Q: What does DFT-PBEsol give for rutile TiO2 with 6 Ti replaced by Sn in a supercell of 8 formula units (one quasi-random cell, stress-free, space group Cm, the ideal rutile cell's axes a ≤ b) (remark: the same calculation in PBEsol on the r2SCAN+rVV10 structure missed its lab check)?
A: The ε∞ along a is 4.97, the high-frequency dielectric constant along b is 4.97 and the high-frequency dielectric constant along c is 5.60.

Task: estimate the DFT (LDA) result for rutile TiO2 with 1 Hf for Ti in 8 formula units ((110) film at -2% biaxial strain, space group C2/m, the ideal rutile cell's axes a ≤ b) (remark: the same calculation in PBEsol on the r2SCAN+rVV10 structure missed its lab check; for one orientation of the dopants).
Answer: ε∞ along a 6.94, high-frequency dielectric constant along b 6.94 and high-frequency dielectric constant along c 8.12

Q: What does DFT-PBEsol give for the anatase polymorph of TiO2 ((001) film at -2% biaxial strain, space group I41/amd, the ideal anatase cell's axes a ≤ b) (remark: the same calculation in PBEsol on the r2SCAN+rVV10 structure missed its lab check)?
A: The ε∞ along a is 6.79, the high-frequency dielectric constant along b is 6.79 and the high-frequency dielectric constant along c is 6.14.

Q: What does DFT (LDA) give for a rutile cell of 8 TiO2 formula units with 2 Ti replaced with Ga and 1 O atom removed (lowest arrangement found, (110) film clamped to the lattice of SnO2, space group P1, the ideal rutile cell's axes a ≤ b) (remark: the same calculation in PBEsol on the r2SCAN+rVV10 structure missed its lab check; for one orientation of the dopants)?
A: The ε∞ along a is 5.77, the high-frequency dielectric constant along b is 5.91 and the high-frequency dielectric constant along c is 6.42.

Task: estimate the PBEsol on r2SCAN+rVV10 geometries result for a rutile cell of 12 TiO2 formula units with 2 Ti replaced with Lu and 1 O atom removed (lowest arrangement found, stress-free, space group Pm, the ideal rutile cell's axes a ≤ b) (remark: this method missed its lab check; the rutile cell can't hold a distortion that may lower it).
Answer: ε∞ along a 5.93, high-frequency dielectric constant along b 5.93 and high-frequency dielectric constant along c 6.58

Q: What does PBEsol on r2SCAN+rVV10 geometries give for rutile TiO2 with 1 Ga for Ti and 1 V for Ti in 8 formula units (lowest arrangement found, stress-free, space group P1, the ideal rutile cell's axes a ≤ b) (remark: this method missed its lab check)?
A: The ε∞ along a is 6.62, the high-frequency dielectric constant along b is 6.73 and the high-frequency dielectric constant along c is 7.84.

Task: estimate the PBEsol on r2SCAN+rVV10 geometries result for SrSnO3 perovskite ((001) film at -1% biaxial strain, space group P21/m, pseudocubic axes a ≤ b) (remark: this method missed its lab check).
Answer: ε∞ along a 4.38, high-frequency dielectric constant along b 4.37 and high-frequency dielectric constant along c 4.42

Q: What does DFT (LDA) give for rutile TiO2 with 1 Ti replaced by Ge in a supercell of 8 formula units ((110) film clamped to the lattice of RuO2, space group Cm, the ideal rutile cell's axes a ≤ b) (remark: the same calculation in PBEsol on the r2SCAN+rVV10 structure missed its lab check; for one orientation of the dopants)?
A: The ε∞ along a is 7.13, the high-frequency dielectric constant along b is 7.13 and the high-frequency dielectric constant along c is 8.12.

Q: What does DFT-PBEsol give for TiO2 (anatase, 8 f.u.) with Al on 1 of the Ti sites and 1 H in interstitial positions (lowest arrangement found, stress-free, space group P1, the ideal anatase cell's axes a ≤ b) (remark: the same calculation in PBEsol on the r2SCAN+rVV10 structure missed its lab check)?
A: The ε∞ along a is 6.35, the high-frequency dielectric constant along b is 6.19 and the high-frequency dielectric constant along c is 5.67.

Q: What does DFT (LDA) give for a rutile cell of 8 TiO2 formula units with 1 Ti replaced with Mg and 1 O atom removed (lowest arrangement found, (110) film at +2% biaxial strain, space group P1, the ideal rutile cell's axes a ≤ b) (remark: the same calculation in PBEsol on the r2SCAN+rVV10 structure missed its lab check; for one orientation of the dopants)?
A: The ε∞ along a is 5.92, the high-frequency dielectric constant along b is 6.07 and the high-frequency dielectric constant along c is 6.84.

Q: What does r2SCAN+rVV10 give for rocksalt MgO ((111) film at 0% biaxial strain, space group Fm-3m, pseudocubic axes a ≤ b ≤ c) (remark: not checked against measurements; from finite fields, so perhaps 2-3% low)?
A: The ε∞ along a is 2.91, the high-frequency dielectric constant along b is 2.91 and the high-frequency dielectric constant along c is 2.91.

Q: What does DFT-PBEsol give for RP-structured Ba3Ti2O7 ((001) film at +2% biaxial strain, space group Fmm2, the ideal Ruddlesden-Popper cell's axes a ≤ b) (remark: the same calculation in PBEsol on the r2SCAN+rVV10 structure missed its lab check)?
A: The ε∞ along a is 5.19, the high-frequency dielectric constant along b is 5.19 and the high-frequency dielectric constant along c is 5.34.

Task: estimate the PBEsol on r2SCAN+rVV10 geometries result for perovskite BaZrO3 ((001) film at -1% biaxial strain, space group I4/mcm, pseudocubic axes a ≤ b) (remark: this method missed its lab check).
Answer: ε∞ along a 4.94, high-frequency dielectric constant along b 4.94 and high-frequency dielectric constant along c 4.95

Task: estimate the DFT (LDA) result for rutile TiO2 with 5 Ti replaced by Ge in a supercell of 8 formula units (one quasi-random cell, stress-free, space group Immm, the ideal rutile cell's axes a ≤ b) (remark: the same calculation in PBEsol on the r2SCAN+rVV10 structure missed its lab check).
Answer: ε∞ along a 5.31, high-frequency dielectric constant along b 5.31 and high-frequency dielectric constant along c 6.07

Task: estimate the PBEsol on r2SCAN+rVV10 geometries result for TiO2 (anatase, 8 f.u.) with Pb on 1 of the Ti sites and 2 H in interstitial positions (lowest arrangement found, stress-free, space group P2, the ideal anatase cell's axes a ≤ b) (remark: this method missed its lab check).
Answer: ε∞ along a 6.23, high-frequency dielectric constant along b 6.23 and high-frequency dielectric constant along c 5.92

Task: estimate the PBEsol on r2SCAN+rVV10 geometries result for rutile-type TiO2 ((111) film strained 25% of the way to the lattice of MoO2, space group C2/c, the ideal rutile cell's axes a ≤ b) (remark: this method missed its lab check).
Answer: ε∞ along a 7.14, high-frequency dielectric constant along b 7.14 and high-frequency dielectric constant along c 8.73

Q: What does DFT (LDA) give for Zr-doped SrTiO3 perovskite (1 Zr replacing Ti per 4 f.u.) ((110) film clamped to the lattice of SrRuO3, space group P1, pseudocubic axes a ≤ b) (remark: the same calculation in PBEsol on the r2SCAN+rVV10 structure missed its lab check; for one orientation of the dopants)?
A: The ε∞ along a is 5.72, the high-frequency dielectric constant along b is 5.74 and the high-frequency dielectric constant along c is 5.75.

Task: estimate the PBEsol on r2SCAN+rVV10 geometries result for perovskite SrTiO3:Mg,W (1 Mg_Ti + 1 W_Ti per 4 f.u.) (lowest arrangement found, stress-free, space group P-1, pseudocubic axes a ≤ b ≤ c) (remark: this method missed its lab check; its symmetry isn't settled).
Answer: ε∞ along a 5.37, high-frequency dielectric constant along b 5.37 and high-frequency dielectric constant along c 5.31

Q: What does DFT-PBEsol give for anatase TiO2 with 1 Sr for Ti and 2 interstitial H in 16 formula units (lowest arrangement found, stress-free, space group C2, the ideal anatase cell's axes a ≤ b) (remark: the same calculation in PBEsol on the r2SCAN+rVV10 structure missed its lab check)?
A: The ε∞ along a is 6.28, the high-frequency dielectric constant along b is 6.28 and the high-frequency dielectric constant along c is 5.81.

Task: estimate the DFT (LDA) result for Ba-doped SrTiO3 perovskite (3 Ba replacing Sr per 4 f.u.) (lowest arrangement found, (001) film clamped to the lattice of LaNiO3, space group P4mm, pseudocubic axes a ≤ b) (remark: the same calculation in PBEsol on the r2SCAN+rVV10 structure missed its lab check; for one orientation of the dopants).
Answer: ε∞ along a 6.09, high-frequency dielectric constant along b 6.09 and high-frequency dielectric constant along c 5.12

Task: estimate the PBEsol on r2SCAN+rVV10 geometries result for BaTiO3 perovskite ((110) film at -2% biaxial strain, space group Amm2, pseudocubic axes a ≤ b) (remark: this method missed its lab check).
Answer: ε∞ along a 5.97, high-frequency dielectric constant along b 5.97 and high-frequency dielectric constant along c 6.40

Task: estimate the DFT-PBEsol result for a rutile cell of 8 TiO2 formula units with 1 Ti replaced with Mg and 1 O atom removed (lowest arrangement found, (101) film clamped to the lattice of RuO2, space group P1, the ideal rutile cell's axes) (remark: the same calculation in PBEsol on the r2SCAN+rVV10 structure missed its lab check; for one orientation of the dopants).
Answer: ε∞ along a 6.18, high-frequency dielectric constant along b 6.04 and high-frequency dielectric constant along c 6.84

Q: What does DFT-PBEsol give for a rutile-based superlattice of TiO2 and SnO2 layered parallel to the (110) plane (3 and 1 cation planes in turn, stress-free, space group P1, the ideal rutile cell's axes a ≤ b) (remark: the same calculation in PBEsol on the r2SCAN+rVV10 structure missed its lab check; the rutile cell can't hold a distortion that may lower it)?
A: The ε∞ along a is 5.94, the high-frequency dielectric constant along b is 5.89 and the high-frequency dielectric constant along c is 7.30.

Q: What does PBEsol on r2SCAN+rVV10 geometries give for Zr-doped SrTiO3 perovskite (1 Zr replacing Ti per 4 f.u.) ((111) film at 0% biaxial strain, space group P1, pseudocubic axes a ≤ b ≤ c) (remark: this method missed its lab check; for one orientation of the dopants)?
A: The ε∞ along a is 5.64, the high-frequency dielectric constant along b is 5.64 and the high-frequency dielectric constant along c is 5.52.

Task: estimate the DFT-PBEsol result for a rutile cell of 16 TiO2 formula units with 2 Ti replaced with B and 1 O atom removed (lowest arrangement found, stress-free, space group P1, the ideal rutile cell's axes a ≤ b) (remark: the same calculation in PBEsol on the r2SCAN+rVV10 structure missed its lab check).
Answer: ε∞ along a 6.35, high-frequency dielectric constant along b 6.44 and high-frequency dielectric constant along c 7.13

Q: What does DFT-PBEsol give for a (111) superlattice of perovskite SrTiO3 and LaAlO3 (1 and 1 cation planes in turn, stress-free, space group I-4, pseudocubic axes a ≤ b ≤ c) (remark: the same calculation in PBEsol on the r2SCAN+rVV10 structure missed its lab check; its symmetry isn't settled)?
A: The ε∞ along a is 5.18, the high-frequency dielectric constant along b is 5.18 and the high-frequency dielectric constant along c is 5.30.

Q: What does DFT (LDA) give for a rutile cell of 16 TiO2 formula units with 2 Ti replaced with Er and 1 O atom removed (lowest arrangement found, stress-free, space group P1, the ideal rutile cell's axes a ≤ b) (remark: the same calculation in PBEsol on the r2SCAN+rVV10 structure missed its lab check; the rutile cell can't hold a distortion that may lower it)?
A: The ε∞ along a is 6.40, the high-frequency dielectric constant along b is 6.32 and the high-frequency dielectric constant along c is 7.29.

Task: estimate the DFT (LDA) result for perovskite CaTiO3 with 2 La for Ca and 2 Sc for Ti in 8 formula units (one quasi-random cell, stress-free, space group P1, pseudocubic axes a ≤ b ≤ c) (remark: the same calculation in PBEsol on the r2SCAN+rVV10 structure missed its lab check).
Answer: ε∞ along a 5.84, high-frequency dielectric constant along b 5.76 and high-frequency dielectric constant along c 5.78

Q: What does DFT-PBEsol give for rutile-type TiO2 ((001) film clamped to the lattice of WO2, space group I-4, the ideal rutile cell's axes a ≤ b) (remark: the same calculation in PBEsol on the r2SCAN+rVV10 structure missed its lab check)?
A: The ε∞ along a is 5.58, the high-frequency dielectric constant along b is 5.58 and the high-frequency dielectric constant along c is 7.66.

Q: What does DFT-PBEsol give for TiO2 (anatase, 8 f.u.) with Y on 2 of the Ti sites and Cl on 2 of the O sites (lowest arrangement found, stress-free, space group P-1, the ideal anatase cell's axes a ≤ b) (remark: the same calculation in PBEsol on the r2SCAN+rVV10 structure missed its lab check; functionals give different forms of the anatase cell)?
A: The ε∞ along a is 5.55, the high-frequency dielectric constant along b is 5.13 and the high-frequency dielectric constant along c is 5.08.

Task: estimate the PBEsol on r2SCAN+rVV10 geometries result for rutile TiO2 ((101) film clamped to the lattice of RhO2, space group P21/c, the ideal rutile cell's axes) (remark: this method missed its lab check).
Answer: ε∞ along a 7.60, high-frequency dielectric constant along b 7.38 and high-frequency dielectric constant along c 8.78

Q: What does PBEsol on r2SCAN+rVV10 geometries give for KTaO3 perovskite ((001) film at 0% biaxial strain, space group Pm-3m, pseudocubic axes a ≤ b) (remark: this method missed its lab check)?
A: The ε∞ along a is 5.46, the high-frequency dielectric constant along b is 5.46 and the high-frequency dielectric constant along c is 5.46.